Calculated properties

orthorhombic Mo2N4Zr [Pbcn]; DFT-r2SCAN; average volume per atom 11.3 Å³/atom
orthorhombic CuGaS3Zn(031) surface [C222]; DFT-r2SCAN; E_surf 0.58 J m⁻²
orthorhombic LiN4Nb2Ta [Pnn2]; DFT-r2SCAN; bulk modulus B 275 GPa
Pb2InGaTe5 [Pna21]; r²SCAN+rVV10; average volume per atom 34.8 Å³/atom
monoclinic Mg2MnO6Sn [C2/m]; r²SCAN+U+rVV10; average volume per atom 10.9 Å³/atom
zinc-blende HgSe(100) surface [F-43m]; r²SCAN+rVV10; ionization potential (IP) 5.52 eV; vs experiment: HgSe (F-43m): ionisation energy = 5.8 eV (photoelectric threshold)
tetragonal Al2As2GaLiSe2 [P-4m2]; DFT-HSE06; calculated E_g 2.38 eV
hexagonal Mn4NbRh3 [P-6m2]; DFT-r2SCAN; average volume per atom 14.5 Å³/atom